Calculated properties

HSE06 on r2SCAN geometries run on SiC [P63mc], Ni on Si's site at the C core of the basal 30° Shockley partial, 4H polytype, Burgers vector 1/3⟨1-100⟩, line along ⟨11-20⟩, glide plane (0001), core structure: glide set, with its core atoms paired along the line, one defect per 12.3 Å of line (remark: the same calculation in r2SCAN missed its lab check in Si) finished: segregation energy to the dislocation for charge state -1, sign chosen so that positive means attraction = 1.26 eV, segregation energy to the dislocation for charge state 0, sign chosen so that positive means attraction = 1.61 eV
r2SCAN on PBEsol geometries run on Ir [Fm-3m, No. 225], Sb solute substituting for Ir at the 60° dislocation with Burgers vector 1/2⟨110⟩, dislocation with b = 1/2⟨110⟩ lying along ⟨110⟩ in the (111) slip plane, defect–image distance 8.1 Å along the line (remark: this method missed its lab check in other metals) finished: Eb to the dislocation, positive if attractive = 1.14 eV
HSE06 on r2SCAN geometries run on GaAs [F-43m], S on As's site at the As core of the Lomer edge dislocation, Burgers vector 1/2⟨110⟩, line along ⟨110⟩, glide plane (001), core structure: 5/7 ring, one defect per 16.0 Å of line (remark: the same calculation in r2SCAN missed its lab check in Si; includes the potential of a charged line, which depends on the cell; the crystal between the cell's cores is strongly sheared) finished: segregation energy to the dislocation for charge state +1, sign chosen so that positive means attraction = 0.39 eV
r²SCAN run on Si [Fd-3m, No. 227], Au substituting for Si at the Lomer dislocation, Burgers vector 1/2⟨110⟩, line along ⟨110⟩, glide plane (001), core structure: 5/7 ring, one defect per 15.4 Å of line (remark: this method missed its lab check; the crystal between the cell's cores is strongly sheared) finished: dislocation binding energy for a Fermi level 0.21 eV above the valence band maximum, positive if attractive = 1.08 eV, dislocation binding energy for a Fermi level 0.54 eV above the valence band maximum, positive if attractive = 1.28 eV